At the r2SCAN+rVV10 level, a freestanding ZrO2 membrane with (011) faces and 8 cation layers, derived from the polar oIII polymorph (Pca2_1) (polar axis c, with 1 × (NH2⁻ added on the positive face and H⁺ added on the negative face) per 38 Å² cell) (remark: not checked against measurements; rough, as the bare film leaves this phase) shows an E_ads per charge pair put on the faces of the bare film by taking up NH3 (negative if favourable) of -0.402 eV. At the scalar-relativistic MP2 level, an isolated neutral Tc–Te atom pair (lowest electronic state found, relative to the separate atoms) (remark: not checked against measurements; less sure, as one determinant describes the pair poorly) shows an interatomic potential energy U(r) at r = 1.4 Å of 47.29 eV.